Simulation summary

boron nitride (F-43m, no. 216), intrinsic stacking fault (ISF) on (111), under 3% tensile strain along the plane's normal, counting the work against that constant stress by r²SCAN -> normal displacement across the fault (positive for expansion) 0.033 Å, fault-induced potential step ΔV (electron potential energy), crossing towards the cation face 0.081 eV
intermediate in the aqueous cleavage of the Ge-O bond of Ge(GeH3)3-OH (a cluster model of germanium) by H2O2 (keeping its O-O bond), 3 further explicit waters, etchant at 1 mol/L, associative path; at this point: adduct by ωB97M-V/SMD//B3LYP-D4 -> Wiberg bond order between the central Ge and the leaving O 0.46, IAO atomic charge at the Ge centre 0.45 e, IAO partial charge of the leaving oxygen atom -0.90 e
alpha-Al2O3 (R-3c), Li on Al's site, charge -2, no free-carrier scattering, 1e20 defects/cm³, 300 K, relaxation-time approximation by HSE06 (partly with r2SCAN force constants) + T-matrix and Boltzmann transport (remark: the same calculation in r2SCAN missed its lab check on dopants that give free carriers; the defect's scattering is probably a little low) -> vibrational frequency below which modes carry 50% of the phonon heat flux 4.5 THz, Λph at 50% cumulative κph 61 nm
an O vacancy with added F near the interface of amorphous HfO2 on amorphous SiO2, 0.3 Å into the amorphous HfO2 from interface 1 by HSE (remark: one site in one model; a lower structure may be missing; its depth differs with its charge; not checked against measurements) -> dissociation energy for release of a free F atom, EF = E_VBM of a-HfO2 2.88 eV, energy required to remove the F atom to a free atom, with the Fermi level at midgap of amorphous HfO2 5.66 eV
the gas-phase dissociation TiHCl⁻ → TiCl⁻ + H by ωB97M-V//ωB97X-D3(BJ) (remark: not checked against measurements; a ground state's spin is unsure) -> 0 K dissociation energy 2.59 eV
cobalt(01-16) surface (P63/mmc, no. 194), unreconstructed, vicinal to (0001) by r2SCAN+rVV10 on rescaled PBEsol geometries (remark: not checked against measurements) -> E_vac − EF 4.64 eV; vs observed: Co (phase not stated): work function = 5 eV (clean surface in vacuum)
amorphous indium gallium oxide with an atomic In:Ga ratio of 1:5, O atom (bonded to 3 Ga at 1.90 to 1.97 Å), defect-free, quenched sample 1 by r²SCAN (remark: such values missed their lab check; a learned potential made the glass) -> NQCC C_Q for ¹⁷O 5.99 MHz, quadrupole asymmetry parameter η 0.27
non-crystalline In–Ga–Zn oxide with [In]:[Ga]:[Zn] = 2:1:1, O atom (bonded to 4 In at 2.07 to 2.39 Å), defect-free, quenched sample 2 by HSE06 on r2SCAN geometries (remark: such values missed their lab check; a learned potential made the glass) -> NQCC C_Q for ¹⁷O -4.48 MHz
amorphous In-Zn oxide (In:Zn = 1:2), O atom (bonded to 1 In and 2 Zn; to 2 In and 2 Zn without the defect; 2.76 Å from the defect) at an O vacancy (charge +2; the missing O was bonded to 3 In and 2 Zn; nearest metals Zn at 2.2 Å, In at 2.4 Å, In at 2.4 Å, Zn at 2.4 Å and In at 2.6 Å) by LAK on r2SCAN geometries (remark: such values missed their lab check; a learned potential made the glass) -> NQCC C_Q for ¹⁷O -2.53 MHz
tetragonal germanium oxide, germanium vacancy (VGe), charge -4, atom: O with 2 Ge at 1.75 to 1.76 Å, 2.0 Å from the defect by r²SCAN -> ground-state Bader charge of O -1.27 e, Bader charge difference Δq of O (defective minus pristine crystal) 0.02 e
gas-phase reaction Hf(NEtMe)4 → Hf(NHMe)(NEtMe)3 + C2H4 by transition-state theory on r2SCAN-D4//PBE0-D3(BJ) (remark: not checked against measurements) -> log10 of the first-order rate coefficient at the high-pressure limit, in s⁻¹, at 200 °C -16.5, log10 of the first-order rate coefficient at the high-pressure limit, in s⁻¹, at 300 °C -11.3, log10 of the first-order rate coefficient at the high-pressure limit, in s⁻¹, at 400 °C -7.7
quartz (silicon dioxide) (P3221, no. 154), copper at the silicon position (CuSi), charge 0, spin 3/2, about C2 symmetry, nucleus: Cu with 4 O at 1.78 to 1.79 Å, part of the defect and with the most spin by DD-PBE0 on HSE06 geometries (remark: not checked against measurements) -> ⁶³Cu NQCC (eQV_zz/h) 19.1 MHz
wurtzite-structure AlN with 8.33% of its cation sites occupied by La, (0001) film at +1% biaxial strain, one quasi-random Al44La4N48 cell by DFT-LDA (remark: not checked against measurements) -> open-circuit LA velocity along c, vL^D 9.42 km s⁻¹
I atom elimination from SiF2I upon gas-phase electron capture to leave the SiF2⁻ anion by ωB97M-V//ωB97X-D3(BJ) (remark: not checked against measurements) -> thermodynamic energy threshold E_thr at 0 K 0.72 eV
Ca interstitial in hydrogenated amorphous silicon carbonitride (a-SiCN:H, 39 at.% H), Fermi level at mid-gap by DD-PBE0 on r2SCAN geometries (remark: not checked against measurements; the glass is a bond-switching model; no lower charge was tried) -> thermodynamically stable charge state 0.00 e
silicon, interstitial carbon atom paired with an interstitial oxygen atom (C_i–O_i), net spin 1 μB at charge +1 and 0 μB at charge 0 by HSE06 + one-dimensional multiphonon theory (remark: other routes probably dominate; such values missed their lab check badly, and real capture can be far faster) -> direct multiphonon-emission cross section for conduction-band electron capture at 300 K, q = +1 4.4e-22 cm², direct multiphonon-emission cross section for conduction-band electron capture at 150 K, q = +1 3.5e-23 cm², direct multiphonon-emission cross section for conduction-band electron capture at 450 K, q = +1 5.6e-21 cm², direct multiphonon electron capture coefficient at 300 K for the defect in charge state +1 9.2e-15 cm³/s, activation energy of the electron capture cross-section near 300 K, charge state +1 0.14 eV, direct multiphonon hole capture cross-section at 300 K, charge state 0 8.3e-17 cm²